Within r2SCAN+rVV10 with HSE06 band edges, the Zr(0001)–monolayer SnS2 interface (remark: the sheet didn't stay whole; this method failed a lab check: a barrier's change between two contacts, against spectra) is found to have a barrier height ΦBn of 1.233 eV and a barrier height ΦBp of 1.23 eV. Within r2SCAN with HSE06 band edges, Sc/InGaAs2(110) (remark: this method failed a lab check: a barrier's change between two contacts on one III–V crystal; this method failed a lab check: a barrier's change between two nitrides or other such compounds on Si or Ge) is found to have a barrier height ΦBn of -0.28 eV and a barrier height ΦBp of 0.80 eV. Within r2SCAN with HSE06 band edges, RhGa/AlN(0001) (remark: this method failed its lab check) is found to have a barrier height ΦBn of 1.95 eV and a barrier height ΦBp of 3.66 eV. Within r2SCAN with HSE06 band edges, TiRu/4H-SiC(0001) (remark: this method failed its lab check) is found to have a barrier height ΦBn of 1.44 eV and a barrier height ΦBp of 1.69 eV.